Calculated properties

formula; space group; case; functional; remark; refractive index at 589 nm (for photon energies below the direct gap); refractive-index anisotropy Δn at 589 nm (when below the direct energy gap)
wolframite TaInO4; -; gap: HSE06, wavelength: 589, thickness: 500; r2SCAN with independent particles and HSE06's gap, at 589 nm; -; 2.10; 0.067
β-K2SO4-type Ba2SiO4; -; gap: HSE06, wavelength: 589, thickness: 500; r2SCAN with independent particles and HSE06's gap, at 589 nm; -; 1.817; 0.025
calcio-olivine (Ca2SiO4); -; gap: HSE06, wavelength: 589, thickness: 500; r2SCAN with independent particles and HSE06's gap, at 589 nm; -; 1.668; 0.008
ScYO3; P6_3cm; gap: HSE06, wavelength: 589, thickness: 500; r2SCAN with independent particles and HSE06's gap, at 589 nm; -; 1.95; 0.036
Na5AsSe4Br2; Amm2; gap: G0W0, wavelength: 589, thickness: 500; r2SCAN with independent particles and G0W0's gap, at 589 nm; -; 1.96; 0.060
1:2 ordered perovskite Nb2CaBa3O9; -; gap: HSE06, wavelength: 589, thickness: 500; r2SCAN with independent particles and HSE06's gap, at 589 nm; -; 2.12; 0.030
CuCr2O4; I41/amd; gap: HSE06, wavelength: 589, thickness: 30; r2SCAN+U with independent particles and HSE06's gap, at 589 nm; -; 2.79; 0.253
Al2MgGeN4; Pmn2_1; gap: HSE06, wavelength: 589, thickness: 500; r2SCAN with independent particles and HSE06's gap, at 589 nm; -; 2.08; 0.033
ordered Sc0.5Ga0.5N; Pmc2_1; gap: HSE06, wavelength: 589, thickness: 500; r2SCAN with independent particles and HSE06's gap, at 589 nm; -; 2.44; 0.035
geikielite (TiMgO3); -; gap: HSE06, wavelength: 589, thickness: 500; r2SCAN with independent particles and HSE06's gap, at 589 nm; -; 2.09; 0.180
Ag3BO3; R-3c; gap: HSE06, wavelength: 589, thickness: 500; r2SCAN with independent particles and HSE06's gap, at 589 nm; -; 2.23; 0.132
wolframite-type WMgO4; P2/c; gap: HSE06, wavelength: 589, thickness: 500; r2SCAN with independent particles and HSE06's gap, at 589 nm; -; 2.144; 0.109
phenacite-type Zn2GeO4; -; gap: own, wavelength: 589, thickness: 500; r2SCAN with independent particles and HSE06's gap, at 589 nm; -; 1.77; 0.024
KHoO2; R-3m; gap: own, wavelength: 589, thickness: 500; r2SCAN with independent particles and r2SCANh's gap, at 589 nm; 4f levels left out; 1.84; 0.077
IrAgF7; Pnma; gap: own, wavelength: 589, thickness: 500; r2SCAN with independent particles and r2SCAN0's gap, at 589 nm; -; 2.07; 0.522
V3SrO7; Pmmn; gap: own, wavelength: 589, thickness: 500; r2SCAN+U with independent particles and r2SCAN+U's gap, at 589 nm; -; 2.17; 0.294